Task: estimate the vdW-DF-cx result for Zr3Ir6Fe2Co [C2/m, #12] (remark: doubtful: it includes the strain energy of another functional's geometry).
Answer: energy of mixing from ZrIr2Co and ZrIr2Fe in the P4/mmm structure -2.354 meV/atom